LAK run on AuFe₂Hf₅ (#140) finished: density of states N(E) averaged over approximately E_F ± 0.4 eV = 0.762 states/eV per atom
GGA-PBEsol run on Fe₂O₆SnTl (#146), substitutional ruthenium on the iron site (site 2 of 2), 1 out of 8 finished: density of states N(E) averaged over approximately E_F ± 0.4 eV = 0.516 states/eV per atom, spin polarization ratio near the Fermi energy = -1.52 %, total spin magnetic moment of the cell = 3.518 μB, largest local magnetic moment (spin contribution) = 3.554 μB
r²SCAN run on MnFe6Co (I4/mmm), Ru substituting for Fe (next to 8 Fe), 1 in 24 (remark: doubtful) finished: density of states N(E) averaged over approximately E_F ± 0.4 eV = 0.596 states/eV per atom, spin polarization ratio near the Fermi energy = -22.25 %, total spin magnetic moment of the cell = 74.48 μB, largest local magnetic moment (spin contribution) = 3.381 μB
GGA-PBEsol run on C₄Ge₃Si₇ (#1), neutral missing silicon atom (site 6 of 7), 28 atoms per supercell (remark: doubtful: the cell, or its vacuum, may be too small for this result) finished: density of states N(E) averaged over approximately E_F ± 0.4 eV = 0.158 states/eV per atom
GGA-PBEsol run on Ge₆SiSn₅ (#1), neutral antisite germanium on the tin sublattice (next to 1 Ge, 2 Si and 1 Sn), 24 atoms per supercell finished: density of states N(E) averaged over approximately E_F ± 0.4 eV = 0.118 states/eV per atom
HSE run on C₂Ge₅Si₅ (#1), neutral missing germanium atom (site 2 of 5), 48 atoms per supercell finished: density of states N(E) averaged over approximately E_F ± 0.4 eV = 0.123 states/eV per atom
vdW-DF-cx run on HfTi3C2N2 (Pmmm), O substituting for N (next to 2 Hf and 4 Ti), 12.5% O finished: density of states N(E) averaged over approximately E_F ± 0.4 eV = 0.285 states/eV per atom
vdW-DF-C09 run on W2RuNi (P4/mmm), Ir substituting for Ru, 1 in 8 finished: density of states N(E) averaged over approximately E_F ± 0.4 eV = 0.601 states/eV per atom
GGA-PBEsol run on Ba₄Mg₃Zn (#123), substitutional indium on the zinc site, 1 out of 4 finished: density of states N(E) averaged over approximately E_F ± 0.4 eV = 0.916 states/eV per atom
r²SCAN run on TiAu2Ga (P4/mmm), neutral Ga-on-Au antisite, 32-atom cell finished: density of states N(E) averaged over approximately E_F ± 0.4 eV = 0.500 states/eV per atom, spin polarization ratio near the Fermi energy = 13.23 %, total spin magnetic moment of the cell = 7.579 μB, largest local magnetic moment (spin contribution) = 0.756 μB
GGA-PBEsol run on Y8CSe3S4 (R-3m), neutral Y interstitial, 32-atom cell finished: density of states N(E) averaged over approximately E_F ± 0.4 eV = 0.407 states/eV per atom
r2SCAN+rVV10 run on Fe₃Ge (#225), substitutional cobalt on the iron site (next to 4 Fe and 4 Ge), 1 out of 24 finished: density of states N(E) averaged over approximately E_F ± 0.4 eV = 0.722 states/eV per atom, spin polarization ratio near the Fermi energy = -46.36 %, total spin magnetic moment of the cell = 55.71 μB, largest local magnetic moment (spin contribution) = 2.735 μB
MS0 run on CaIn2Zn4 (I4/mmm) (remark: doubtful) finished: density of states N(E) averaged over approximately E_F ± 0.4 eV = 0.348 states/eV per atom
r²SCAN run on LiNaPo₂S₂Se₂ (#22) finished: density of states N(E) averaged over approximately E_F ± 0.4 eV = 0.217 states/eV per atom, mixing energy relative to NaPoSeS and LiPoSeS in the I4̄m2 structure = 2.381 meV atom⁻¹
r²SCAN run on Cu₅Pt₅Y₂ (#47), neutral antisite yttrium on the platinum sublattice (next to 4 Cu, 5 Pt and 3 Y), 24 atoms per supercell finished: density of states N(E) averaged over approximately E_F ± 0.4 eV = 0.398 states/eV per atom
HSE run on PtRhV₆ (#200), substitutional palladium on the rhodium site, 1 out of 4 finished: density of states N(E) averaged over approximately E_F ± 0.4 eV = 0.756 states/eV per atom
GGA-PBEsol run on Pt2CuAl (P4/mmm), Zn substituting for Al, 1 in 8 finished: density of states N(E) averaged over approximately E_F ± 0.4 eV = 0.237 states/eV per atom
r2SCAN+D3(BJ)-ATM run on cubic perovskite BaMoO₃ (#221), substitutional niobium on the barium site, 1 out of 8 (remark: doubtful: the cell's symmetry or starting geometry may have kept it from a lower structure) finished: density of states N(E) averaged over approximately E_F ± 0.4 eV = 0.457 states/eV per atom
r2SCAN-L run on C₅Si₄Ta (#156), substitutional gallium on the tantalum site, 1 out of 4 finished: density of states N(E) averaged over approximately E_F ± 0.4 eV = 0.085 states/eV per atom
GGA-PBEsol run on Ir₃Ru₃V₂ (#6) finished: density of states N(E) averaged over approximately E_F ± 0.4 eV = 0.963 states/eV per atom
r2SCAN+SOC run on VMoC (P3m1) finished: density of states N(E) averaged over approximately E_F ± 0.4 eV = 0.477 states/eV per atom
MS-B86bl run on BaSr3Pd (Pm-3m), Ag substituting for Pd, 25% Ag finished: density of states N(E) averaged over approximately E_F ± 0.4 eV = 0.871 states/eV per atom
r2SCAN+D4 run on luzonite AsCu₃S₄, substitutional gallium on the copper site (site 1 of 2), 1 out of 12 finished: density of states N(E) averaged over approximately E_F ± 0.4 eV = 0.261 states/eV per atom
HSE12 run on C₂Hf₃MoSi₂ (#156), neutral antisite molybdenum on the hafnium sublattice (site 3 of 3), 32 atoms per supercell finished: density of states N(E) averaged over approximately E_F ± 0.4 eV = 0.254 states/eV per atom